SevenNet-0 (machine-learned potential) predicts that COTi2 (P-3m1) has an elastic tensor component C44 of 85.27 GPa, a νH of 0.332, a longitudinal sound velocity vl (polycrystalline) of 7.837 km/s, a polycrystalline shear wave velocity of 3.929 km/s and a Debye characteristic temperature from elastic data of 604.5 K.
PBEsol predicts that As2Ga7P3Sb2 (R3m) has an elastic tensor component C44 of 35.93 GPa, a νH of 0.248, a Vickers hardness HV from an empirical formula of 6.185 GPa, a longitudinal sound velocity vl (polycrystalline) of 4.946 km/s, a polycrystalline shear wave velocity of 2.863 km/s and a Debye characteristic temperature from elastic data of 332.1 K.
PET-OMAD-S+D3(BJ) (machine-learned potential) predicts that Cd2Ga2S5 (P-3m1) has an elastic tensor component C44 of 17.46 GPa and a νH of 0.318.
PBEsol predicts that BaYNO (P4/mmm) has an elastic tensor component C44 of 56.74 GPa, a νH of 0.251, a longitudinal sound velocity vl (polycrystalline) of 5.694 km/s, a polycrystalline shear wave velocity of 3.282 km/s and a Debye characteristic temperature from elastic data of 417.0 K.